Computed values

amorphous In-Ga-Zn oxide (In:Ga:Zn = 1:4:1), 12 In atoms, defect-free, quenched sample 8 by r²SCAN (remark: not checked against measurements; a learned potential made the glass) → one-sigma scatter of initial-state 1s BE shifts among In atoms 0.31 eV, minimum minus mean In 1s binding energy in the initial-state approximation -0.48 eV, initial-state EB,max − ⟨EB⟩ for the In 1s level of these atoms 0.67 eV